r2SCAN meta-GGA gives tetragonal Mg₅PdAg₄ (P4/mmm, tetragonal) a DOS within ~0.2 eV of E_F of 0.298 states/eV per atom.

DFT (PBEsol) predicts that CdHg2SSe2 (Cm) has a calculated E_gap (HOMO-LUMO) of 0.000 eV.

DFT (PBEsol) gives tetragonal CrAg₈ (I4/mmm, tetragonal) a magnetic moment per atom of 0.48 μ_B/atom.

HSE06 hybrid DFT gives a (101) film of BaPt4Al4 (about 8 Å thick (on the ordered crystal's own axes), with Zn for the outermost Al) a work function of 4.20 eV.

rMS-RPBEl gives O incorporated on the N sublattice (site 1 of 3) in hexagonal VW₅N₆ (P6̄m2, hexagonal) (1 in 24) a DOS within ~0.4 eV of E_F of 0.460 states/eV per atom.

r2SCAN meta-GGA gives vanadium incorporated on the Nb sublattice (site 1 of 3) in trigonal Ta₅Nb₃C₂N₂ (P3m1, trigonal) (1 in 12) a unit-cell edge length a of 3.104 Å, a c lattice constant of 19.55 Å, an average distance from the dopant site to its 3 nearest neighbors of 2.096 Å and a per-atom volume change ΔV/V_0 of -0.677 %.

r²SCAN+D3(BJ) predicts that trigonal In₂Ga₂Se₃Te (P3m1, trigonal) has a unit-cell edge length a of 3.969 Å and a c lattice constant of 33.35 Å.

DFT (PBEsol) gives Mg incorporated on the Sn sublattice in D019 Ti₃Sn (1 in 6) a DOS within ~0.4 eV of E_F of 1.179 states/eV per atom.

HSEsol predicts that trigonal Pd₆Sb₂P (P31m, trigonal) has a DOS within ~0.4 eV of E_F of 0.442 states/eV per atom.

r²SCAN+D3(BJ) predicts that Se incorporated on the S sublattice (site 4 of 4) in monoclinic Zr₂TiVS₈ (P2/m, monoclinic) (1 in 16) has a DOS within ~0.4 eV of E_F of 0.191 states/eV per atom, a spin polarisation of the electronic states near the Fermi level of 83.90 %, a cell spin magnetic moment of 2 μ_B and a max. atomic spin moment m_s of 1.492 μ_B.

PET-OMat-S (machine-learned potential) gives LaPtGe2 (Cmcm) a bulk modulus of 93 GPa.

HSE03 gives orthorhombic caesium sulphide(010) surface (Pnma, orthorhombic) (13.2 Å film) an E_vac − E_CBM of 1.08 eV.

r2SCAN meta-GGA gives the (001) surface of GaAl2PAs2 (Immm) (5.7 Å film) a work function of 4.82 eV.

OFR2 gives tetragonal VPd₂Ag (P4/mmm, tetragonal) (remark: doubtful: it includes the strain energy of another functional's geometry) an E_form of -0.17 eV atom⁻¹.

HSE06 hybrid DFT predicts that monoclinic La₆P₅S(010) surface (C2/m, monoclinic) (6.3 Å film) has a work function of 3.21 eV.

optB88-vdW gives Ru incorporated on the Nb sublattice in fergusonite lanthanum orthoniobate (25% Ru) a cell spin magnetic moment of 1 μ_B and a max. atomic spin moment m_s of 0.608 μ_B.

r2SCAN meta-GGA gives a neutral O vacancy (site 1 of 8) in MgZn3W4O16 (P2) (24-atom cell) a calculated largest energy gap near the Fermi level of 2.175 eV and a calculated E_gap (HOMO-LUMO) of 0.499 eV.

SevenNet-l3i5 (machine-learned potential) predicts that the (001) surface of Zr4In2N (I41/amd) (13.8 Å film) has an E_surf of 0.92 J m-2.

AM05 predicts that a neutral vacant vanadium site (site 1 of 4) in cubic V₁₅Al (Pm3̄m, cubic) (32-atom cell, Al-rich) (remark: doubtful: it includes the strain energy of another functional's geometry) has a defect formation energy of 2.73 eV.

DFT-LDA predicts that orthorhombic Pd₆CuAl₂(001) surface (Fmmm, orthorhombic) (18.2 Å film) (remark: doubtful: it includes the strain energy of another functional's geometry) has an E_surf of 1.92 J m-2.

r2SCAN meta-GGA gives tetragonal Mn₁₂Co₄Al₁₅Ge (I4mm, tetragonal) a DOS within ~0.4 eV of E_F of 0.463 states/eV per atom, a spin polarisation of the electronic states near the Fermi level of -27.96 % and a max. atomic spin moment m_s of 2.887 μ_B.

r2SCAN meta-GGA predicts that monoclinic Co₇Ga₃(110) surface (C2/m, monoclinic) (7.6 Å film) (remark: doubtful) has an E_surf of 2.25 J m-2.

r²SCAN+D3(BJ) predicts that a sheet of trigonal AlPSiS (P3m1, trigonal) (1 layer) has an electron effective mass m* of 0.74 mₑ.

r2SCAN meta-GGA predicts that monoclinic Sr₂Pb₄Te₃Se₃ (C2/m, monoclinic) has an E_form of -1.10 eV atom⁻¹.